orthorhombic Sr2Au3CuGa4 [C222, #21] was studied in r2SCAN, where its unit-cell parameter a equals 6.299 Å, its cell parameter along the b axis equals 6.300 Å and its c lattice constant equals 10.48 Å.
A sheet of Hf3TiS5Se3 [Cm] (1 layer) was studied in HSEsol (remark: doubtful), where its valence band maximum below the vacuum level equals 6.46 eV.
Within HSE06, the (100) surface of tetragonal Na2TlPO4 [I-42m, #121] (14.1 Å film) is found to have a calculated Eg (direct) of 3.393 eV.
Ge_Si (next to 3 Co, 5 Hf and 1 Si) in monoclinic Hf2CoSi2 [C2/m, #12] (1 in 12) was studied in HSE06, where its near-Fermi-level density of states (DOS, window half-width ≈ 0.4 eV) equals 0.424 states/eV per atom.